* amorphous HfO2 surface at a coverage of 6.7 OH per nm², Cl atom (bonded to Al, and to Hf of the surface) of intact adsorbed AlMeCl2, 0.84 nm⁻² coverage: r²SCAN ΔSCF on r²SCAN+rVV10 geometries (remark: not checked against measurements; one small patch, and a learned potential made the glass; partly dissociated, with a bond stretched by over 18%) core-level Cl 2p3/2 binding-energy shift (relative to Cl bonded to Al in gaseous AlMeCl2) -3.39 eV, initial-state part of the Cl 2p3/2 shift (relative to Cl bonded to Al in gaseous AlMeCl2) -1.84 eV, final-state (screening) part of the Cl 2p3/2 shift (relative to Cl bonded to Al in gaseous AlMeCl2) -1.55 eV
* (101) facet of SiO2 in the α-cristobalite phase capped with 4.9 OCH3 per nm², Cl atom (bonded to C of the surface) of reacted SiCl4 (split into Cl3Si (on O) and CH3Cl (with CH3 from the slab, with no bond to the surface)), 0.61 nm⁻² coverage: PBEsol ΔSCF on r²SCAN+rVV10 geometries (remark: not checked against measurements; other products may be lower) ΔBE(Cl 2p3/2) vs. Cl bonded to Si in SiCl4(g) -2.10 eV
* Ge(100)-(2×1), with one SH and one H on each dimer, and every SH on the same side of the row, Cl atom (in Cl3Hf; bonded to Hf; Cl-Hf 2.30 Å) of the adsorbed product of the step S-H* + HfCl4 → S-HfCl3* + HCl, coverage 0.78 per nm²: PBEsol ΔSCF on r²SCAN+rVV10 geometries (remark: not checked against measurements; the product may have lower forms) ΔBE(Cl 2p3/2) vs. Cl bonded to Hf in HfCl4(g) -1.81 eV